* wurtzite AlN, complex formed by a missing nitrogen atom and a substitutional zinc impurity at the aluminum site (v_N–Zn_Al), charge +1, spin 1/2, about Cs symmetry, nucleus: Al with 4 N at 1.87 to 1.92 Å, 2.99 Å from the atom with the most spin, mean of 2 alike: r2SCAN on HSE06 geometries (remark: the sign means little, as η is near 1) aluminum-27 nuclear quadrupole coupling eQV_zz/h -3.09 MHz
* amorphous HfF4 (a-HfF4), reaction Hf* + 4 F* + 4 Ga(NMe2)3(g) → Hf vacancy + Hf(NMe2)4(g) + 4 GaF(NMe2)2(g) at a top Hf atom (originally bonded to 6 F), 1.39 nm² surface cell: ωB97M-V//r2SCAN+rVV10 (remark: r2SCAN+rVV10 missed its lab check on which materials etch; one site of one small amorphous model) overall ΔE per removed atom 4.98 eV
* initially bare Si0.5Ge0.5(100)-p(2×2) with buckled dimers after adsorption of 1.6 Cl per nm², 1.23 nm² surface cell: HSE06//r2SCAN+rVV10 (remark: one random arrangement of the alloy; r2SCAN+rVV10 missed its lab check on level shifts) highest occupied state of the slab's upper half relative to the vacuum level -5.66 eV, vacuum-referenced CBM projected on the upper half of the slab -4.74 eV
* reaction Mo((CH3)3CN)2Cl2(g) + chd(g) → Mo(s) + C6H6(g) + 2 CH3C(CH2)CH3(g) + H2(g) + N2(g) + 2 HCl(g), chd: 1,3-cyclohexadiene: optB88-vdW//rev-vdW-DF2 (remark: this method missed its lab check, putting depositions too far uphill) ΔE_elec of reaction 2.88 eV, free energy of reaction, ΔG_r, at 200 °C and a partial pressure of 1 bar for each gas -1.12 eV, free energy of reaction, ΔG_r, at 300 °C and a partial pressure of 1 bar for each gas -1.83 eV, free energy of reaction, ΔG_r, at 400 °C and a partial pressure of 1 bar for each gas -2.54 eV
* individual Cs atom on a free-standing 1H-MoSe2 membrane with a defect cut from its upper face by removing one Mo and three Se atoms bonded to it, adsorption site on approach from below: r2SCAN+rVV10 atoms-in-molecules (AIM) charge on Cs 0.85 e, atomic moment of cesium by Hirshfeld analysis 0.03 μB, net spin moment 1 μB, shortest Cs–Se interatomic distance 3.68 Å, shortest Cs–Mo interatomic distance 3.99 Å
* W in Im-3m, argon atoms randomly occupying tungsten lattice sites, N_defects/N_sites = 3.0/100: r2SCAN on PBEsol geometries approximate relative contribution of tungsten to the PDOS at E_F 98 %, approximate relative contribution of argon to the PDOS at E_F 2 %
* gaseous Si(OH)(OtBu)3, name: tris(tert-butoxy)(hydroxy)silane: G0W0@ωB97X-D3(BJ)//ωB97X-D3(BJ) IE of occupied level 1, numbered from the top with degenerate levels merged 10.2 eV, IE of occupied level 2, numbered from the top with degenerate levels merged 10.7 eV, IE of occupied level 3, numbered from the top with degenerate levels merged 10.9 eV, IE of occupied level 4, numbered from the top with degenerate levels merged 11.2 eV, IE of occupied level 5, numbered from the top with degenerate levels merged 12.1 eV, IE of occupied level 6, numbered from the top with degenerate levels merged 12.4 eV
* amorphous SiO2 with 4.1 OH per nm², band of the O-H stretch of hydrogen-bonded OH bonded to Si (mixed with the O-H stretch of weakly hydrogen-bonded OH bonded to Si; the higher in wavenumber of 2 such; one mode per cell) at the reacting site before the step O-H* + O-Si(nPr)Cl2* → (O)2Si(nPr)Cl* + HCl (earlier: Si(nPr)Cl3 binds at O-H and loses Cl as HCl), 1.5 nm² cell: DFT-PBEsol (remark: such values missed their lab check in r2SCAN+rVV10; one small patch, and a learned potential made the glass) ω_harm 3550 cm^-1
* TiB2 in P6/mmm, dissolved Li, rich limits set by the pure elements or spontaneous vacancies, ignoring other compounds: PBEsol on r2SCAN geometries (remark: not checked against measurements; may not be converged with the cell's size; this route is in doubt) equilibrium activation energy for diffusion by the interstitial mechanism, relative to its most stable site (Ti-rich limit) 3.25 eV, equilibrium activation energy for diffusion by the interstitial mechanism, relative to its most stable site (B-rich limit) 6.64 eV
* aqueous [Cr(C2H3N3)2(H2O)4]³⁺ ion, octahedral, quartet, ligand bound by 2 ring N, protonated at ring N ×2; ligand, in any protonation state: 1,2,4-triazole: B3LYP-D4/C-PCM with no outer waters largest harmonic wavenumber 3787 cm^-1
* homogeneous gas-phase protolytic reaction between Mo(NH2)F5 and NH3 producing Mo(NH2)2F4 and HF: ωB97X-D3(BJ) d(Mo-F) for the reacting bond of reactant 1 1.83 Å, MBO(Mo–F) for the reacting bond in the first reactant 0.95, Hirshfeld atomic charge on molybdenum in reactant 1 1.07 e, bond distance d(H–N) (reactant 2, reacting bond) 1.01 Å, H–N Mayer bond order in the second reactant (reacting bond) 1.00
* aqueous-phase Si–P bond scission in Si(OH)3–PH2 by H2O (phosphorus-doped silicon cluster model), associative mechanism, in pure water, 3 extra water molecules treated explicitly: LC-ωPBE-D3(BJ)/SMD//B3LYP-D4 (remark: this method missed its lab check) largest free energy barrier at 25 °C measured from the reactants or any preceding minimum 95.8 kJ/mol, lg(k/s⁻¹) per bond from Eyring theory in pure H2O at 25 °C -4.0